Relaxed structures from a DFT study of N on S's site in Ge4SeS3 (P-1)

They can include metastable forms and reference structures, such as a clean host or a free molecule. Learned potentials proposed many of the starting structures, and made any amorphous part.

A periodic cell (Ge32NS23Se8, charge -1), relaxed in r2SCAN+rVV10:
64
Lattice="2.3529 -11.3034 -0.0003 -11.5463 -0.0593 -0.0006 -3.515 2.8268 -10.6645" pbc="T T T"
Ge -6.864 -7.415 -9.482
Ge -1.087 -7.419 -9.42
Ge -10.291 -4.657 -9.365
Ge -4.533 -4.613 -9.41
Ge -8.02 -1.78 -9.429
Ge -2.256 -1.769 -9.436
Ge -11.462 1.009 -9.374
Ge -5.692 1.055 -9.372
S -9.239 -7.884 -9.071
S -3.45 -7.842 -9.078
S -12.679 -5.063 -9.059
S -6.923 -5.003 -9.078
S -10.392 -2.232 -9.078
S -4.624 -2.184 -9.076
S -13.854 0.593 -9.089
S -8.081 0.642 -9.071
Se -6.354 -7.804 -6.96
S -9.755 -5.059 -7.006
S -3.996 -5.015 -7.026
S -10.93 0.601 -7.013
S -5.152 0.635 -7.01
Se -0.569 -7.801 -6.918
Se -7.515 -2.153 -6.931
Se -1.741 -2.136 -6.939
Ge -9.602 -7.464 -6.698
Ge -3.845 -7.42 -6.694
Ge -7.379 -4.682 -6.705
Ge -1.633 -4.667 -6.686
Ge -10.781 -1.8 -6.707
Ge -5.003 -1.768 -6.703
Ge -8.554 0.989 -6.696
Ge -2.775 0.983 -6.715
Ge -9.93 -9.545 -3.966
Ge -11.105 -3.942 -3.964
Ge -5.331 -3.873 -3.959
Ge -8.824 -1.092 -3.96
Ge -3.11 -1.065 -3.964
Ge -3.756 -9.416 -3.916
Ge -1.928 -7.111 -3.904
Ge -7.691 -6.756 -3.95
S -7.557 -9.159 -3.677
Se -10.942 -6.475 -3.737
Se -5.177 -6.399 -3.734
S -8.725 -3.515 -3.662
S -2.96 -3.476 -3.686
Se -12.118 -0.782 -3.747
Se -6.304 -0.725 -3.734
N -1.953 -8.979 -3.367
Ge -1.437 -9.401 -1.56
S -4.663 -9.163 -1.553
S 1.084 -9.146 -1.642
S -8.063 -6.348 -1.575
S -5.791 -3.535 -1.586
S -0.033 -3.511 -1.603
S -9.244 -0.683 -1.596
S -3.501 -0.604 -1.634
S -2.325 -6.285 -1.548
Ge -7.034 -9.56 -1.32
Ge -10.451 -6.816 -1.275
Ge -8.183 -3.932 -1.31
Ge -2.44 -3.889 -1.332
Ge -11.619 -1.142 -1.271
Ge -5.832 -1.101 -1.27
Ge -4.685 -6.753 -1.224

A periodic cell (Ge32NS23Se8, charge +1), relaxed in r2SCAN+rVV10:
64
Lattice="2.3529 -11.3034 -0.0003 -11.5463 -0.0593 -0.0006 -3.515 2.8268 -10.6645" pbc="T T T"
Ge -6.764 -7.4 -9.464
Ge -1.044 -7.428 -9.433
Ge -10.289 -4.666 -9.364
Ge -4.532 -4.657 -9.397
Ge -8.013 -1.799 -9.426
Ge -2.226 -1.82 -9.44
Ge -11.384 0.981 -9.394
Ge -5.638 1.015 -9.363
S -9.112 -7.89 -9.098
S -6.902 -5.024 -9.061
S -10.396 -2.244 -9.087
S -4.616 -2.241 -9.115
S -13.783 0.564 -9.118
S -8.033 0.629 -9.066
S -3.365 -7.891 -9.001
S -12.665 -5.091 -9.036
Se -6.277 -7.832 -6.988
Se -0.469 -7.838 -6.978
S -9.735 -5.09 -7.005
S -3.974 -5.072 -7.032
S -10.894 0.583 -7.037
S -5.089 0.584 -7.035
Se -7.514 -2.16 -6.929
Se -1.744 -2.16 -6.933
Ge -2.706 0.94 -6.764
Ge -9.523 -7.484 -6.725
Ge -7.38 -4.681 -6.67
Ge -1.621 -4.687 -6.668
Ge -10.769 -1.827 -6.722
Ge -4.988 -1.822 -6.731
Ge -8.515 0.948 -6.71
Ge -3.787 -7.454 -6.639
Ge -9.958 -9.557 -4.034
Ge -11.137 -3.902 -3.971
Ge -5.36 -3.812 -3.953
Ge -8.845 -1.077 -3.988
Ge -3.077 -1.064 -4.037
Ge -3.803 -9.423 -3.899
Ge -7.777 -6.728 -3.938
Ge -1.983 -7.032 -3.837
Se -11.031 -6.446 -3.706
Se -5.266 -6.344 -3.684
S -8.742 -3.498 -3.668
S -2.973 -3.451 -3.677
Se -12.119 -0.764 -3.735
Se -6.321 -0.679 -3.714
S -7.638 -9.132 -3.637
N -2.077 -8.883 -3.226
S -4.745 -9.113 -1.663
S 0.99 -9.119 -1.671
S -3.507 -0.554 -1.653
Ge -1.359 -9.481 -1.566
S -8.156 -6.332 -1.58
S -2.422 -6.24 -1.587
S -5.816 -3.486 -1.578
S -0.045 -3.5 -1.605
S -9.243 -0.676 -1.612
Ge -7.062 -9.58 -1.293
Ge 1.017 -6.712 -1.253
Ge -8.228 -3.891 -1.311
Ge -2.459 -3.83 -1.321
Ge -4.773 -6.717 -1.214
Ge -11.605 -1.14 -1.235
Ge -5.85 -1.067 -1.25

A periodic cell (Ge32NS23Se8, atomic moments summing to 0.7 μB), relaxed in r2SCAN+rVV10:
64
Lattice="2.3529 -11.3034 -0.0003 -11.5463 -0.0593 -0.0006 -3.515 2.8268 -10.6645" pbc="T T T"
Ge -6.803 -7.415 -9.469
Ge -1.058 -7.428 -9.417
Ge -10.284 -4.668 -9.353
Ge -4.53 -4.644 -9.397
Ge -8.011 -1.789 -9.421
Ge -2.239 -1.795 -9.441
Ge -11.423 0.993 -9.39
Ge -5.665 1.034 -9.363
S -9.172 -7.889 -9.092
S -6.916 -5.017 -9.068
S -10.391 -2.243 -9.085
S -4.621 -2.219 -9.102
S -13.819 0.578 -9.119
S -8.057 0.637 -9.076
S -3.402 -7.87 -9.034
S -12.668 -5.081 -9.049
Se -6.309 -7.821 -6.975
S -9.736 -5.075 -6.996
S -3.981 -5.039 -7.025
S -10.915 0.598 -7.028
S -5.11 0.614 -7.023
Se -0.508 -7.834 -6.946
Se -7.517 -2.161 -6.926
Se -1.745 -2.149 -6.939
Ge -2.727 0.948 -6.755
Ge -9.553 -7.478 -6.719
Ge -3.803 -7.438 -6.663
Ge -7.37 -4.686 -6.684
Ge -1.622 -4.678 -6.678
Ge -10.778 -1.808 -6.719
Ge -4.996 -1.791 -6.725
Ge -8.538 0.962 -6.71
Ge -9.946 -9.547 -4.017
Ge -11.124 -3.913 -3.972
Ge -5.349 -3.834 -3.959
Ge -8.835 -1.096 -3.971
Ge -3.09 -1.075 -3.992
Ge -3.801 -9.415 -3.909
Ge -1.96 -7.054 -3.85
Ge -7.737 -6.743 -3.94
S -7.609 -9.147 -3.657
Se -10.99 -6.446 -3.72
Se -5.225 -6.365 -3.698
S -8.738 -3.516 -3.668
S -2.971 -3.469 -3.677
Se -12.117 -0.766 -3.739
Se -6.314 -0.699 -3.727
N -2.037 -8.914 -3.294
S 1.027 -9.129 -1.673
Ge -1.395 -9.431 -1.567
S -4.707 -9.141 -1.616
S -8.112 -6.34 -1.573
S -2.377 -6.255 -1.562
S -5.803 -3.513 -1.58
S -0.039 -3.508 -1.605
S -9.243 -0.68 -1.602
S -3.51 -0.562 -1.642
Ge -7.053 -9.568 -1.304
Ge 1.053 -6.733 -1.266
Ge -8.205 -3.911 -1.311
Ge -2.448 -3.848 -1.317
Ge -5.85 -1.087 -1.265
Ge -4.73 -6.739 -1.215
Ge -11.613 -1.144 -1.249

A periodic cell (Ge32NS23Se8, charge -1), relaxed in r2SCAN+rVV10 with forces of up to 0.26 eV/Å left:
64
Lattice="2.3529 -11.3034 -0.0003 -11.5463 -0.0593 -0.0006 -3.515 2.8268 -10.6645" pbc="T T T"
Ge -12.543 -7.251 -9.49
Ge -10.504 -4.734 -9.468
Ge -4.606 -4.577 -9.476
Ge -8.094 -1.783 -9.483
Ge -2.285 -1.684 -9.462
Ge -6.886 -7.421 -9.428
Ge -11.474 1.055 -9.377
Ge -5.687 1.068 -9.414
N -12.51 -5.185 -9.212
S -3.421 -7.819 -9.136
S -6.984 -5 -9.111
S -10.459 -2.229 -9.117
S -4.648 -2.166 -9.138
S -13.882 0.671 -9.121
S -8.1 0.657 -9.106
S -9.24 -7.853 -9.042
Ge -1.43 -4.783 -7.258
S -3.874 -5.016 -7.21
S -9.814 -5.014 -7.053
Se -6.342 -7.772 -6.955
Se -1.755 -2.209 -7.047
Se -7.554 -2.137 -6.981
S -10.96 0.626 -7.031
S -5.166 0.644 -7.047
Se -0.597 -7.742 -6.948
Ge -3.806 -7.393 -6.79
Ge -7.439 -4.659 -6.754
Ge -10.821 -1.794 -6.756
Ge -5.036 -1.763 -6.75
Ge -2.792 1.03 -6.759
Ge -8.583 1.001 -6.744
Ge -9.666 -7.377 -6.627
Ge -4.092 -9.491 -3.978
Ge -1.812 -6.729 -4
Ge -11.091 -4.009 -3.996
Ge -5.334 -3.848 -3.962
Ge -8.889 -1.169 -3.962
Ge -3.114 -1.097 -3.969
Ge -9.968 -9.48 -3.873
Ge -7.794 -6.726 -3.853
Se -5.231 -6.365 -3.767
Se -12.16 -0.745 -3.764
Se -6.377 -0.725 -3.755
S -7.582 -9.137 -3.672
S -2.962 -3.492 -3.674
S -1.719 -9.145 -3.646
Se -10.934 -6.441 -3.565
S -8.718 -3.565 -3.637
S -4.63 -9.156 -1.624
S -2.325 -6.309 -1.613
S -5.807 -3.5 -1.586
S -0.044 -3.485 -1.609
S -9.28 -0.686 -1.606
S -3.5 -0.68 -1.596
S 1.196 -9.257 -1.457
S -7.972 -6.353 -1.443
Ge -7.011 -9.576 -1.349
Ge -1.214 -9.554 -1.269
Ge -4.692 -6.719 -1.279
Ge -8.201 -3.943 -1.259
Ge -2.424 -3.897 -1.324
Ge -5.873 -1.087 -1.255
Ge -0.125 -1.071 -1.269
Ge -10.006 -7.16 -0.196

A periodic cell (Ge32NS23Se8, charge +1), relaxed in r2SCAN+rVV10 with forces of up to 0.22 eV/Å left:
64
Lattice="2.3529 -11.3034 -0.0003 -11.5463 -0.0593 -0.0006 -3.515 2.8268 -10.6645" pbc="T T T"
Ge -6.774 -7.465 -9.452
Ge -12.51 -7.24 -9.514
Ge -10.501 -4.699 -9.545
Ge -4.548 -4.524 -9.48
Ge -8.111 -1.787 -9.516
Ge -2.343 -1.715 -9.479
Ge -11.424 0.979 -9.4
Ge -5.684 1.057 -9.438
N -12.508 -5.146 -9.281
S -6.85 -5.015 -9.155
S -13.875 0.604 -9.179
S -9.145 -7.9 -9.114
S -3.365 -7.825 -9.137
S -10.457 -2.256 -9.1
S -4.667 -2.17 -9.135
S -8.108 0.646 -9.119
S -3.858 -5.023 -7.271
Ge -1.408 -4.757 -7.312
S -9.719 -5.079 -7.132
Se -1.77 -2.192 -7.104
S -5.165 0.649 -7.062
Se -6.296 -7.794 -6.967
Se -0.522 -7.744 -6.966
Se -7.552 -2.166 -7.013
S -10.954 0.605 -7.036
Ge -3.765 -7.402 -6.806
Ge -7.38 -4.674 -6.773
Ge -2.781 1.013 -6.786
Ge -9.558 -7.44 -6.746
Ge -10.836 -1.805 -6.735
Ge -5.06 -1.743 -6.707
Ge -8.565 0.97 -6.744
Ge -4.075 -9.476 -3.975
Ge -5.417 -3.844 -3.964
Ge -8.911 -1.141 -3.953
Ge -9.949 -9.444 -3.899
Ge -7.826 -6.76 -3.879
Ge -1.776 -6.737 -3.948
Ge -11.148 -4.03 -3.937
Ge -3.15 -1.046 -3.95
Se -12.182 -0.701 -3.767
Se -6.38 -0.711 -3.751
S -7.575 -9.138 -3.655
Se -5.29 -6.352 -3.703
S -3.043 -3.463 -3.687
S -1.71 -9.127 -3.553
S -8.788 -3.547 -3.581
Se -10.984 -6.399 -3.19
S -4.625 -9.158 -1.616
S -2.405 -6.255 -1.612
S -5.902 -3.501 -1.59
S -0.153 -3.425 -1.614
S -9.292 -0.685 -1.6
S -3.509 -0.646 -1.557
S 1.232 -9.209 -1.424
S -8.063 -6.362 -1.433
Ge -6.99 -9.587 -1.311
Ge -2.526 -3.844 -1.35
Ge -0.157 -1.028 -1.276
Ge -1.173 -9.535 -1.196
Ge -4.711 -6.754 -1.229
Ge -8.273 -3.94 -1.24
Ge -5.908 -1.066 -1.25
Ge -10.004 -7.166 -0.201

A periodic cell (Ge32NS23Se8, charge -1), relaxed in r2SCAN+rVV10:
64
Lattice="2.3529 -11.3034 -0.0003 -11.5463 -0.0593 -0.0006 -3.515 2.8268 -10.6645" pbc="T T T"
Ge -6.842 -7.443 -9.454
Ge -8.031 -1.778 -9.479
Ge -2.247 -1.766 -9.452
Ge -1.073 -7.412 -9.421
Ge -10.274 -4.648 -9.383
Ge -4.48 -4.642 -9.355
Ge -11.468 1.009 -9.384
Ge -5.699 1.041 -9.395
S -9.22 -7.876 -9.089
S -3.443 -7.848 -9.063
S -12.661 -5.05 -9.059
S -6.878 -5.022 -9.088
S -10.398 -2.227 -9.093
S -4.612 -2.222 -9.098
S -13.859 0.601 -9.087
S -8.094 0.64 -9.086
Se -6.351 -7.808 -6.951
S -9.744 -5.055 -7.014
S -3.972 -5.017 -6.998
Se -7.512 -2.162 -6.97
Se -1.745 -2.119 -6.95
S -10.941 0.607 -7.02
S -5.163 0.63 -7.031
Se -0.581 -7.767 -6.923
Ge -9.613 -7.455 -6.708
Ge -3.84 -7.423 -6.663
Ge -7.372 -4.68 -6.718
Ge -1.6 -4.644 -6.67
Ge -10.786 -1.793 -6.719
Ge -5.012 -1.77 -6.724
Ge -8.565 0.976 -6.715
Ge -2.794 1.01 -6.711
Ge -5.33 -3.866 -3.997
Ge -8.857 -1.126 -3.952
Ge -9.912 -9.562 -3.927
Ge -4.118 -9.496 -3.924
Ge -7.75 -6.764 -3.927
Ge -11.08 -3.918 -3.938
Ge -3.108 -1.074 -3.94
Se -5.253 -6.384 -3.771
Se -6.341 -0.74 -3.759
Ge -2.129 -6.549 -3.655
Se -11.054 -6.42 -3.675
S -8.691 -3.532 -3.678
S -2.98 -3.454 -3.701
Se -12.13 -0.789 -3.725
S -7.542 -9.167 -3.641
S -1.792 -9.049 -3.583
N -2.568 -6.112 -1.821
S -4.569 -9.161 -1.588
S 1.159 -9.158 -1.572
S -8.11 -6.336 -1.565
S -0.003 -3.566 -1.598
S -5.801 -3.522 -1.6
S -9.243 -0.7 -1.585
S -3.488 -0.652 -1.569
Ge -6.951 -9.557 -1.292
Ge -1.253 -9.533 -1.288
Ge -4.359 -6.612 -1.28
Ge -2.472 -4.244 -1.331
Ge -8.199 -3.911 -1.322
Ge -5.861 -1.101 -1.266
Ge -10.476 -6.784 -1.23
Ge -11.626 -1.215 -1.238

A periodic cell (Ge32NS23Se8, charge +1), relaxed in r2SCAN+rVV10:
64
Lattice="2.3529 -11.3034 -0.0003 -11.5463 -0.0593 -0.0006 -3.515 2.8268 -10.6645" pbc="T T T"
Ge -8.032 -1.775 -9.505
Ge -12.569 -7.487 -9.437
Ge -6.767 -7.462 -9.411
Ge -10.241 -4.64 -9.399
Ge -2.226 -1.797 -9.433
Ge -11.44 0.977 -9.384
Ge -5.68 1.013 -9.398
Ge -4.441 -4.648 -9.342
S -9.149 -7.891 -9.099
S -3.398 -7.856 -9.064
S -6.812 -5.047 -9.064
S -10.378 -2.231 -9.088
S -4.581 -2.248 -9.077
S -13.84 0.565 -9.097
S -8.087 0.625 -9.115
S -12.603 -5.071 -9.026
S -9.701 -5.083 -7.06
Se -0.524 -7.804 -6.959
S -3.924 -5.059 -7.005
Se -7.488 -2.184 -7.028
S -10.924 0.584 -7.013
S -5.156 0.621 -7.038
Se -6.285 -7.828 -6.918
Se -1.712 -2.172 -6.931
Ge -9.563 -7.483 -6.743
Ge -3.762 -7.463 -6.695
Ge -7.345 -4.692 -6.712
Ge -1.563 -4.684 -6.658
Ge -10.754 -1.812 -6.701
Ge -5.001 -1.771 -6.707
Ge -8.542 0.936 -6.724
Ge -2.776 0.975 -6.727
Ge -9.896 -9.563 -3.965
Ge -7.749 -6.798 -3.985
Ge -11.151 -3.88 -3.95
Ge -5.37 -3.833 -4.001
Ge -4.173 -9.452 -3.94
Ge -8.916 -1.083 -3.942
Ge -3.122 -1.037 -3.94
Se -6.386 -0.687 -3.767
Se -11.115 -6.395 -3.663
S -8.777 -3.503 -3.665
Se -12.144 -0.78 -3.716
S -7.536 -9.177 -3.627
S -1.84 -8.984 -3.598
Ge -2.074 -6.598 -3.644
Se -5.287 -6.34 -3.626
S -3.03 -3.424 -3.586
N -2.66 -6.057 -1.899
S -5.889 -3.481 -1.658
S -4.583 -9.118 -1.587
S 1.137 -9.13 -1.588
S -8.164 -6.328 -1.621
S -0.093 -3.54 -1.614
S -9.267 -0.685 -1.572
S -3.528 -0.611 -1.581
Ge -6.976 -9.545 -1.259
Ge -1.254 -9.513 -1.259
Ge -2.483 -4.215 -1.325
Ge -8.261 -3.911 -1.325
Ge -5.915 -1.059 -1.278
Ge 1.054 -6.732 -1.203
Ge -4.38 -6.645 -1.242
Ge -0.118 -1.109 -1.221

A periodic cell (Ge32NS23Se8, atomic moments summing to 0.7 μB), relaxed in r2SCAN+rVV10 with forces of up to 0.10 eV/Å left:
64
Lattice="2.3529 -11.3034 -0.0003 -11.5463 -0.0593 -0.0006 -3.515 2.8268 -10.6645" pbc="T T T"
Ge -8.023 -1.771 -9.479
Ge -6.8 -7.449 -9.428
Ge -1.046 -7.421 -9.436
Ge -10.265 -4.647 -9.379
Ge -2.232 -1.783 -9.439
Ge -11.451 0.991 -9.385
Ge -5.692 1.025 -9.398
Ge -4.451 -4.655 -9.316
S -9.182 -7.883 -9.106
S -3.424 -7.85 -9.077
S -6.841 -5.032 -9.068
S -10.39 -2.231 -9.088
S -4.597 -2.242 -9.089
S -13.848 0.583 -9.103
S -8.092 0.643 -9.097
S -12.64 -5.064 -9.041
Se -0.546 -7.789 -6.959
S -9.712 -5.066 -7.028
S -3.935 -5.038 -6.973
Se -7.502 -2.173 -6.982
S -10.931 0.608 -7.015
S -5.156 0.634 -7.036
Se -6.312 -7.817 -6.933
Se -1.733 -2.145 -6.937
Ge -9.584 -7.468 -6.742
Ge -3.787 -7.449 -6.697
Ge -7.349 -4.688 -6.704
Ge -1.567 -4.666 -6.662
Ge -10.775 -1.792 -6.713
Ge -5.008 -1.764 -6.719
Ge -8.553 0.956 -6.717
Ge -2.781 0.99 -6.733
Ge -9.901 -9.564 -3.952
Ge -7.759 -6.789 -3.967
Ge -5.357 -3.843 -4.004
Ge -4.159 -9.474 -3.928
Ge -11.12 -3.89 -3.948
Ge -8.88 -1.109 -3.939
Ge -3.105 -1.061 -3.946
Se -6.357 -0.709 -3.764
Se -11.097 -6.401 -3.672
Se -5.281 -6.36 -3.689
S -8.738 -3.522 -3.678
S -3.005 -3.45 -3.653
Se -12.127 -0.783 -3.715
S -7.539 -9.178 -3.636
S -1.83 -9.008 -3.591
Ge -2.101 -6.58 -3.629
N -2.639 -6.068 -1.859
S -4.579 -9.14 -1.583
S 1.142 -9.14 -1.585
S -8.141 -6.33 -1.603
S -0.044 -3.56 -1.605
S -5.845 -3.51 -1.634
S -9.25 -0.698 -1.568
S -3.507 -0.633 -1.579
Ge -6.965 -9.558 -1.275
Ge -1.253 -9.528 -1.275
Ge -4.391 -6.636 -1.261
Ge -2.476 -4.208 -1.341
Ge -8.233 -3.908 -1.328
Ge -5.888 -1.086 -1.273
Ge 1.061 -6.727 -1.221
Ge -11.639 -1.201 -1.224

A periodic cell (Ge32NS23Se8, charge +1), relaxed in r2SCAN+rVV10:
64
Lattice="2.3529 -11.3034 -0.0003 -11.5463 -0.0593 -0.0006 -3.515 2.8268 -10.6645" pbc="T T T"
Ge -8.094 -1.794 -9.467
Ge -2.255 -1.776 -9.463
Ge -6.771 -7.423 -9.416
Ge -12.522 -7.115 -9.409
Ge -10.592 -4.707 -9.371
Ge -4.503 -4.578 -9.446
Ge -5.649 1.073 -9.402
Ge -11.414 0.982 -9.348
S -3.35 -7.793 -9.096
S -10.467 -2.238 -9.073
S -4.632 -2.184 -9.095
S -13.822 0.571 -9.088
S -8.07 0.648 -9.097
S -9.125 -7.89 -9.04
S -6.834 -5.016 -9.046
N -12.338 -5.29 -8.782
S -9.684 -5.077 -7.108
S -3.807 -5.048 -7.136
Se -0.471 -7.839 -7.022
Ge -1.447 -4.74 -7.043
Se -1.712 -2.238 -6.986
Se -7.548 -2.141 -6.974
S -10.918 0.608 -6.994
S -5.159 0.656 -7.042
Se -6.255 -7.795 -6.944
Ge -3.741 -7.426 -6.767
Ge -9.536 -7.452 -6.695
Ge -7.365 -4.644 -6.686
Ge -10.782 -1.807 -6.712
Ge -5.047 -1.743 -6.712
Ge -8.521 0.968 -6.726
Ge -2.768 0.952 -6.731
Ge -9.925 -9.525 -3.976
Ge -4.183 -9.484 -3.984
Ge -2.008 -6.67 -3.987
Ge -11.163 -3.839 -3.972
Ge -7.76 -6.734 -3.936
Ge -5.37 -3.819 -3.932
Ge -8.896 -1.062 -3.943
Ge -3.118 -1.051 -3.939
S -1.828 -9.062 -3.669
Se -11.042 -6.373 -3.733
Se -5.265 -6.343 -3.677
S -8.783 -3.475 -3.659
Se -12.139 -0.737 -3.722
Se -6.37 -0.702 -3.745
S -7.588 -9.115 -3.565
S -3.001 -3.451 -3.627
S -4.656 -9.144 -1.594
S 1.089 -9.082 -1.614
S -8.194 -6.293 -1.587
S -2.399 -6.274 -1.617
S -5.877 -3.483 -1.578
S -0.083 -3.469 -1.599
S -9.254 -0.67 -1.553
S -3.501 -0.612 -1.573
Ge -1.275 -9.496 -1.301
Ge 1 -6.684 -1.27
Ge -8.277 -3.868 -1.303
Ge -2.48 -3.849 -1.284
Ge -7.01 -9.575 -1.217
Ge -4.749 -6.741 -1.201
Ge -11.645 -1.098 -1.222
Ge -5.886 -1.051 -1.233

A periodic cell (Ge32NS23Se8, atomic moments summing to 0.7 μB), relaxed in r2SCAN+rVV10:
64
Lattice="2.3529 -11.3034 -0.0003 -11.5463 -0.0593 -0.0006 -3.515 2.8268 -10.6645" pbc="T T T"
Ge -8.105 -1.796 -9.452
Ge -6.799 -7.442 -9.409
Ge -12.528 -7.142 -9.383
Ge -10.597 -4.734 -9.361
Ge -4.504 -4.609 -9.414
Ge -2.245 -1.766 -9.437
Ge -5.677 1.083 -9.393
Ge -11.44 0.994 -9.349
S -9.171 -7.882 -9.06
S -3.398 -7.795 -9.104
S -6.854 -5.033 -9.05
S -10.478 -2.234 -9.08
S -4.628 -2.195 -9.097
S -13.84 0.585 -9.089
S -8.089 0.644 -9.093
N -12.365 -5.289 -8.812
S -9.696 -5.069 -7.052
S -3.823 -5.043 -7.111
Ge -1.412 -4.775 -7.036
Se -7.549 -2.154 -6.963
Se -1.729 -2.235 -6.974
S -10.938 0.623 -6.988
S -5.166 0.658 -7.035
Se -6.299 -7.807 -6.932
Se -0.512 -7.846 -6.947
Ge -3.777 -7.427 -6.772
Ge -9.565 -7.452 -6.695
Ge -7.363 -4.668 -6.687
Ge -10.803 -1.793 -6.729
Ge -5.045 -1.745 -6.73
Ge -2.777 0.944 -6.723
Ge -8.551 0.965 -6.721
Ge -9.928 -9.534 -3.975
Ge -4.164 -9.502 -3.98
Ge -1.974 -6.712 -3.968
Ge -11.137 -3.862 -3.976
Ge -7.731 -6.756 -3.938
Ge -5.342 -3.839 -3.94
Ge -8.88 -1.103 -3.943
Ge -3.099 -1.088 -3.931
Se -11.005 -6.395 -3.75
S -1.804 -9.113 -3.663
Se -5.229 -6.36 -3.703
S -8.758 -3.512 -3.656
Se -12.129 -0.753 -3.718
Se -6.359 -0.721 -3.737
S -7.577 -9.148 -3.62
S -2.976 -3.487 -3.62
S -4.633 -9.163 -1.599
S 1.12 -9.101 -1.605
S -8.151 -6.322 -1.576
S -2.352 -6.298 -1.592
S -5.844 -3.51 -1.577
S -0.051 -3.487 -1.594
S -9.248 -0.691 -1.563
S -3.491 -0.641 -1.565
Ge -7.013 -9.578 -1.256
Ge -1.258 -9.518 -1.297
Ge 1.022 -6.694 -1.283
Ge -8.24 -3.896 -1.294
Ge -2.442 -3.877 -1.274
Ge -4.717 -6.756 -1.215
Ge -11.633 -1.119 -1.216
Ge -5.873 -1.084 -1.232

A periodic cell (Ge32NS23Se8, charge -1), relaxed in r2SCAN+rVV10:
64
Lattice="2.3529 -11.3034 -0.0003 -11.5463 -0.0593 -0.0006 -3.515 2.8268 -10.6645" pbc="T T T"
Ge -6.843 -7.446 -9.386
Ge -4.496 -4.623 -9.375
Ge -8.119 -1.802 -9.416
Ge -2.254 -1.769 -9.408
Ge -5.694 1.099 -9.362
Ge -12.54 -7.116 -9.334
Ge -10.642 -4.759 -9.34
Ge -11.466 1.011 -9.335
S -9.226 -7.869 -9.06
S -3.448 -7.791 -9.079
S -6.878 -5.029 -9.075
S -10.487 -2.214 -9.06
S -4.646 -2.188 -9.09
S -13.862 0.595 -9.079
S -8.105 0.642 -9.063
N -12.434 -5.246 -8.817
S -3.88 -5.031 -7.075
S -9.71 -5.067 -6.983
Ge -1.39 -4.806 -6.982
Se -1.754 -2.211 -6.966
S -10.966 0.632 -6.976
S -5.171 0.64 -7.013
Se -6.346 -7.791 -6.898
Se -0.545 -7.832 -6.851
Se -7.551 -2.16 -6.933
Ge -9.588 -7.448 -6.668
Ge -3.814 -7.403 -6.744
Ge -7.366 -4.684 -6.711
Ge -10.832 -1.79 -6.721
Ge -5.039 -1.765 -6.735
Ge -8.583 0.983 -6.697
Ge -2.784 0.96 -6.712
Ge -1.93 -6.752 -3.981
Ge -11.113 -3.883 -3.974
Ge -9.931 -9.534 -3.936
Ge -4.147 -9.518 -3.941
Ge -7.707 -6.767 -3.929
Ge -5.32 -3.863 -3.944
Ge -8.882 -1.119 -3.932
Ge -3.099 -1.1 -3.934
Se -10.97 -6.41 -3.723
Se -5.2 -6.385 -3.711
Se -12.137 -0.756 -3.694
Se -6.367 -0.74 -3.716
S -7.566 -9.162 -3.619
S -1.78 -9.153 -3.622
S -8.737 -3.518 -3.634
S -2.952 -3.498 -3.626
S -4.629 -9.175 -1.57
S 1.129 -9.121 -1.566
S -8.115 -6.335 -1.557
S -2.325 -6.323 -1.583
S -5.817 -3.521 -1.571
S -0.039 -3.488 -1.582
S -9.256 -0.694 -1.556
S -3.489 -0.666 -1.56
Ge -1.255 -9.543 -1.26
Ge -8.213 -3.915 -1.269
Ge -2.425 -3.905 -1.27
Ge -7.019 -9.576 -1.243
Ge -4.694 -6.757 -1.204
Ge 1.052 -6.704 -1.234
Ge -11.631 -1.13 -1.192
Ge -5.864 -1.101 -1.213
